We ran r²SCAN on FeMn<sub>4</sub>Si<sub>3</sub> in P-31m, no. 162 and found that its modulus of elasticity in shear is 89 GPa and its Young's modulus E is 221 GPa.

When Ba2SrUO6 in R-3 is calculated with DD-RSH-CAM with spin-orbit coupling, the calculated band-gap energy is 5.74 eV.

We ran r²SCAN on Sn<sub>4</sub>PdNi<sub>3</sub> (011) in P2<sub>1</sub>/m, no. 11 (spin polarisation off) and found that its work function is 4.51 eV.

We ran RPBE on MoTi<sub>4</sub>Te<sub>4</sub> (110) in I4/m, no. 87 (slab: large) and found that its H adsorption energy (RPBE) is 0.37 eV, its OH adsorption energy using the revised PBE functional of Hammer, Hansen and Nørskov is -0.802 eV and its RPBE adsorption energy of H relative to that of OH is 1.18 eV.

When Al<sub>8</sub>In<sub>3</sub>Sb<sub>12</sub>As in P1, no. 1 is calculated with HSEsol, the calculated band-gap energy is 0.72 eV.

We ran r²SCAN on IrY<sub>2</sub>Si in Amm2, no. 38 and found that its D<sub>calc</sub> is 7.52 g/cm³, its energy relative to competing phases is 44 meV/atom, its E<sub>coh</sub> is 5.94 eV atom⁻¹ and its DOS at E<sub>F</sub> is 0.57 per eV per atom.

When GdCl3 in Cmcm is calculated with r²SCAN (remark: the magnetic order is undecided), the magnetic moment per atom is 1.75 μB per atom. Measurements on GdCl3 (P63/m) find a saturation moment per atom of 1.75 μB.

We ran r²SCAN on BaIrO3 in Cmcm and found that its formation enthalpy is -1.79 eV atom⁻¹.